| formula | symmetry | system | method | remark | result |
|---|---|---|---|---|---|
| InGaSe2 | No. 156 | atomically thin sheet, 2L | PET-OMat-S+D3(BJ) (machine-learned potential) | - | cleavage energy 0.34 J m⁻² |
| La4CuZn | No. 123 | neutral La antisite on the Zn site (La_Zn), 24 atoms per supercell | rev-vdW-DF2 | - | mean density of states in a window of roughly ±0.4 eV centred on EF 1.282 states/eV per atom |
| Pt2SSe3 | - | neutral missing S atom (v_S) (site 1 of 2) in a sheet, 36-atom host supercell, chemical potentials taken from the elemental phases | r2SCAN | - | energy of formation 2.11 eV |
| BaB6 | Pm-3m | neutral Ba vacancy, 28-atom cell, B-rich | PBEsol | doubtful | energy of formation 3.03 eV |
| TiRuIrAl(110) surface | No. 216 | thickness t = 10.7 Å | MACE-MPA-0 (machine-learned potential) | - | surface energy per unit area 2.38 J m⁻² |
| InSiTe3 | No. 162 | atomically thin sheet, 1 ML | rev-vdW-DF2 | - | electron affinity (EA) 4.58 eV |
| Sc6AlN7 | No. 12 | - | PBEsol | - | G_VRH 162.4 GPa; Hill-averaged Young's modulus 389.4 GPa; Voigt-Reuss-Hill Poisson ratio ν_VRH 0.199; polycrystalline longitudinal sound velocity 9.978 km s⁻¹; transverse wave speed cT in a polycrystalline solid 6.118 km s⁻¹; θD from the mean sound velocity 909.9 K |
| 4Hc-tantalum(IV) selenide | No. 186 | Sn replacing Se (Sn_Se) (site 1 of 4), 1 out of 24 | r2SCAN+D3(BJ) | - | substitution energy 2.30 eV |
| Ca2CuO3 (dicalcium cuprate) | No. 71 | (100) slab, thickness t = 9.7 Å | LDA | doubtful: it includes the strain energy of another functional's geometry | surface energy per unit area 1.65 J m⁻² |
| Nb4NiP(101) surface | No. 124 | thickness t = 3.8 Å | HISS | - | theoretical energy gap 0.00 eV |
| SrNiAgGe(100) surface | No. 129 | thickness t = 7.9 Å | PBEsol | - | surface energy per unit area 0.76 J m⁻² |
| ZnInGaSnN4 | No. 6 | - | GAM | - | G_VRH 67.95 GPa; Hill-averaged Young's modulus 170.9 GPa; highest phonon frequency at q = 0 for the cell used in the calculation 614.9 cm-1; excess enthalpy over a mechanical mixture of Pmm2 ZnGa2SnN4 and Pmm2 ZnIn2SnN4 7.007 meV atom⁻¹; Voigt-Reuss-Hill Poisson ratio ν_VRH 0.258; polycrystalline longitudinal sound velocity 5.831 km s⁻¹ |
| Hf3S2SeTe3 | No. 8 | neutral Te antisite on the S site (Te_S) (site 2 of 2), 27-atom host supercell, chemical potentials taken from the elemental phases | MS0 | doubtful: it includes the strain energy of another functional's geometry | energy of formation 1.30 eV |
| CrRu5Al4 | No. 123 | - | PBEsol | - | mean density of states in a window of roughly ±0.2 eV centred on EF 0.742 states/eV per atom; spin polarization around the Fermi energy 18.29 %; max. atomic spin moment ms 1.127 μB |
| Li4Ge2S5O | No. 8 | - | r2SCAN | - | electron band mass 0.42 m₀ |
| Ta2Mn3Ni | No. 194 | - | HSE06 | doubtful: a missing or small moment may come from starting with too little spin, or none | heat of formation 0.72 eV atom⁻¹ |